Computed values

With DFT (PBEsol), we obtain for the (010) surface plane of Ge3Se4 (C2/m) (3.7 Å film) a work function φ of 4.75 eV.
With HISS, we obtain for the (100) surface plane of InPd2Y2 (P4/mbm) (11.5 Å film) a work function φ of 3.19 eV.
With DFT (PBEsol), we obtain for the (11-20) surface plane of Pd3Pt (P-6m2) (6.8 Å film) a work function φ of 4.89 eV.
With DFT (PBEsol), we obtain for the (001) surface plane of Mo3W2Nb2 (C2/m) (7.0 Å film) a work function φ of 3.92 eV.
With hybrid DFT (HSE06), we obtain for the (11-20) surface of CaPdCuZn (R3m) (8.5 Å film) a work function φ of 3.71 eV.
Calculations on the (100) surface plane of Zr3SiN (Cmcm) (5.1 Å film) with DFT (r2SCAN) yield a work function φ of 3.31 eV.
Calculations on the (110) surface plane of IrNbMg2 (F-43m) (9.0 Å film) with r2SCAN+rVV10 yield a work function φ of 4.03 eV.
With r2SCAN+D3(BJ)+SOC, we obtain for the (010) surface of Mg2Y3Au3In (Amm2) (19.5 Å film) a work function φ of 3.51 eV.
Calculations on the (001) surface plane of PtScMg (Pnma) (8.3 Å film) with DFT (LDA) yield a work function φ of 3.62 eV.
With DFT (PBEsol), we obtain for the (10-10) surface plane of Zn3AuPt2Y3 (P-62m) (12.6 Å film) a work function φ of 3.42 eV.
With DFT (r2SCAN), we obtain for the (11-20) surface plane of AgBa2Si (R3m) (4.6 Å film) a work function φ of 2.44 eV.
Calculations on the (100) surface of Ag2CuSnTe4 (I-42m) (9.2 Å film) with DFT (LDA) yield a work function φ of 4.97 eV.